Calculated properties

With r2SCAN, we obtain for Ra2CaPuO6 (C2/m) a calculated least direct gap of 0.86 eV and a calculated band gap with spin-orbit coupling of 1.21 eV.